Relaxed structures from a DFT study of atomic N adsorbed on Si-terminated tetragonal WSi2(112) precovered with 14.5 Si per nm²

They can include metastable forms and reference structures, such as a clean host or a free molecule. Learned potentials proposed many of the starting structures, and made any amorphous part.

A slab (NSi78W24), relaxed in rev-vdW-DF2 with the first 48 atoms held:
103
Lattice="12.8777 0 0 -3.2607 9.6582 0 0 0 25" pbc="T T F"
Si 3.079 3.092 6
Si 9.518 3.092 6
Si -0.154 6.311 6
Si 6.285 6.311 6
Si 3.051 9.531 6
Si 9.49 9.531 6
Si 5.51 2.3 6.67
Si 11.949 2.3 6.67
Si 2.276 5.519 6.67
Si 8.715 5.519 6.67
Si -0.957 8.739 6.67
Si 5.482 8.739 6.67
W 1.479 1.485 7.322
W 7.918 1.485 7.322
W 4.685 4.705 7.322
W 11.124 4.705 7.322
W 1.451 7.924 7.322
W 7.89 7.924 7.322
Si 3.887 0.671 7.973
Si 10.326 0.671 7.973
Si 0.654 3.89 7.973
Si 7.093 3.89 7.973
Si 3.86 7.109 7.973
Si 10.299 7.109 7.973
Si 3.085 3.098 8.643
Si 9.524 3.098 8.643
Si -0.148 6.317 8.643
Si 6.29 6.317 8.643
Si 3.057 9.537 8.643
Si 9.496 9.537 8.643
W 5.493 2.283 9.294
W 11.932 2.283 9.294
W 2.26 5.503 9.294
W 8.699 5.503 9.294
W -0.973 8.722 9.294
W 5.465 8.722 9.294
Si 1.462 1.468 9.946
Si 7.901 1.468 9.946
Si 4.668 4.688 9.946
Si 11.107 4.688 9.946
Si 1.435 7.907 9.946
Si 7.874 7.907 9.946
Si 3.893 0.676 10.616
Si 10.332 0.676 10.616
Si 0.66 3.896 10.616
Si 7.099 3.896 10.616
Si 3.866 7.115 10.616
Si 10.304 7.115 10.616
W 9.49 9.527 11.224
W 3.079 3.094 11.339
W 9.515 3.082 11.272
W -0.158 6.326 11.293
W 6.287 6.318 11.335
W 3.04 9.513 11.323
Si 5.5 2.26 11.896
Si 11.926 2.291 11.896
Si 2.258 5.511 11.921
Si 8.717 5.498 11.882
Si -0.997 8.723 11.891
Si 5.464 8.716 11.911
Si 7.956 7.993 12.544
Si 1.417 1.47 12.601
Si 4.704 4.706 12.632
Si 7.927 1.457 12.685
Si 11.115 4.684 12.654
Si 1.429 7.945 12.714
W 10.388 0.69 13.231
W 0.635 3.927 13.212
W 7.145 3.869 13.199
W 10.295 7.099 13.234
W 3.864 0.705 13.291
W 3.875 7.109 13.337
Si 9.581 3.112 13.859
Si 6.353 6.238 13.923
Si -0.221 6.33 13.855
Si 3.003 3.143 13.967
Si 2.982 9.534 14.003
Si -0.468 1.832 14.402
Si -1.359 9.014 14.36
Si 5.514 2.468 14.488
Si 8.724 5.502 14.486
Si 5.435 9.027 14.474
Si 2.018 5.788 14.563
Si 8.782 8.747 14.785
Si -0.476 4.146 15.622
Si 2.697 1.479 15.666
Si 4.833 5.955 15.697
Si 9.696 1.46 15.79
Si 7.797 3.242 15.808
Si -2.038 6.079 15.805
Si 7.227 7.214 16.046
Si 3.664 7.972 16.04
Si 4.672 0.178 16.061
Si 3.815 3.806 16.22
Si 0.564 0.485 16.388
Si -1.165 8.22 16.589
Si 1.565 4.764 16.798
Si 11.746 2.178 16.903
Si 5.655 2.303 16.911
Si 8.667 5.374 16.903
Si 1.709 7.044 16.889
N 0.599 8.386 16.851
Si 5.669 8.975 16.904

A slab (NSi78W24), relaxed in rev-vdW-DF2 with the first 48 atoms held:
103
Lattice="12.8777 0 0 -3.2607 9.6582 0 0 0 25" pbc="T T F"
Si 3.079 3.092 6
Si 9.518 3.092 6
Si -0.154 6.311 6
Si 6.285 6.311 6
Si 3.051 9.531 6
Si 9.49 9.531 6
Si 5.51 2.3 6.67
Si 11.949 2.3 6.67
Si 2.276 5.519 6.67
Si 8.715 5.519 6.67
Si -0.957 8.739 6.67
Si 5.482 8.739 6.67
W 1.479 1.485 7.322
W 7.918 1.485 7.322
W 4.685 4.705 7.322
W 11.124 4.705 7.322
W 1.451 7.924 7.322
W 7.89 7.924 7.322
Si 3.887 0.671 7.973
Si 10.326 0.671 7.973
Si 0.654 3.89 7.973
Si 7.093 3.89 7.973
Si 3.86 7.109 7.973
Si 10.299 7.109 7.973
Si 3.085 3.098 8.643
Si 9.524 3.098 8.643
Si -0.148 6.317 8.643
Si 6.29 6.317 8.643
Si 3.057 9.537 8.643
Si 9.496 9.537 8.643
W 5.493 2.283 9.294
W 11.932 2.283 9.294
W 2.26 5.503 9.294
W 8.699 5.503 9.294
W -0.973 8.722 9.294
W 5.465 8.722 9.294
Si 1.462 1.468 9.946
Si 7.901 1.468 9.946
Si 4.668 4.688 9.946
Si 11.107 4.688 9.946
Si 1.435 7.907 9.946
Si 7.874 7.907 9.946
Si 3.893 0.676 10.616
Si 10.332 0.676 10.616
Si 0.66 3.896 10.616
Si 7.099 3.896 10.616
Si 3.866 7.115 10.616
Si 10.304 7.115 10.616
W 9.49 9.53 11.243
W 3.083 3.082 11.33
W 9.515 3.081 11.266
W -0.156 6.329 11.297
W 6.283 6.317 11.334
W 3.041 9.512 11.322
Si 5.511 2.251 11.9
Si 11.929 2.284 11.898
Si 2.259 5.494 11.912
Si 8.709 5.505 11.883
Si -1.026 8.741 11.946
Si 5.461 8.731 11.893
Si 7.957 7.98 12.531
Si 1.439 1.46 12.608
Si 4.69 4.701 12.598
Si 11.108 4.688 12.629
Si 7.927 1.453 12.724
Si 1.438 7.937 12.699
W 10.373 0.692 13.225
W 0.645 3.931 13.194
W 7.14 3.886 13.188
W 10.298 7.091 13.249
W 3.873 0.685 13.324
W 3.868 7.099 13.328
Si 9.581 3.106 13.84
Si -0.202 6.277 13.841
Si 3.089 9.582 13.893
Si 2.939 3.075 14.01
Si 6.295 6.21 13.972
Si -0.498 1.878 14.437
Si 5.378 2.687 14.478
Si 8.767 5.446 14.483
Si 5.695 8.765 14.467
Si 2.117 5.63 14.564
Si -0.952 8.594 14.573
Si 8.816 8.747 14.761
Si 2.638 1.276 15.677
Si -0.42 4.19 15.681
Si 4.694 5.963 15.744
Si 9.701 1.438 15.779
Si 7.783 3.217 15.764
Si 10.778 6.044 15.829
Si 4.839 0.457 15.954
Si 3.675 8.072 15.963
Si 7.223 7.212 16.07
Si 0.429 0.534 16.296
Si 3.74 3.808 16.309
N 2.035 8.477 16.53
Si 0.821 7.239 16.741
Si 5.704 2.439 16.922
Si 1.581 5.012 16.865
Si 8.627 5.307 16.91
Si -1.353 8.094 16.94
Si 5.655 8.992 16.907
Si 11.705 2.251 16.95
